- Mn5Sc3Ti4O16 [P2/m], (011) surface: r²SCAN work function 3.5 eV
- Ca10VO4(PO4)5F2 [Pm, #6]: HSE06 calculated band gap 5.6 eV